At the r2SCAN+rVV10 level, the (100) surface of rock salt (Fm-3m) AlN (Δμ(H2O) of -1.5 eV w.r.t. an isolated water molecule at 0 K, minimum-energy termination located) (remark: not checked against measurements) shows a water coverage of 6.2 H2O per nm².